Simulation summary

Crystal; Symmetry; System; Functional; Result
magnesium zinc telluride (MgZnTe2); P-4m2; biaxially strained by -2.25% in the (001) plane, cell otherwise fixed; DFT (PBEsol); "lowest optical phonon at the zone centre (negative if imaginary) 32.48 cm⁻¹; mean electronic relative permittivity 7.112; long-wavelength refractive index (mean over directions) 2.667; birefringence (extraordinary less ordinary index) -0.036"
B2 CoGa; -; under uniaxial strain of +1% in the [001] direction; DFT (r2SCAN); lowest optical phonon at the zone centre (negative if imaginary) 243.3 cm⁻¹